## monolayer h-BN, etch step F2(g) → F (near the surface, with no covalent bond to it) + F (on 1 B) (F2 breaking its F-F bond), lateral cell size: 1.35 nm²
r²SCAN+rVV10 results
remark: charges from the smooth valence density
q_Bader(reacting B) at the TS: 2.30 e
q_Bader(reacting N) at the TS: -1.91 e

## β-Si3N4(0001) with 6.0 surface NH2 and 6.0 surface NH species per square nanometre, reaction N-BCl2* + NH3 + NH3 → N-BCl(NH2)* + NH3·HCl (co-reactant's ligand exchange; following N-H* + BCl3 → N-BCl2* + HCl; the grafted B is bonded to one NH of the surface), 1.50 nm² simulation cell
r²SCAN+rVV10 results
q_Bader of the reacting B atom at the TS: 2.25 e
q_Bader of the reacting Cl atom at the TS: -0.81 e
q_Bader of the reacting H atom at the TS: 0.53 e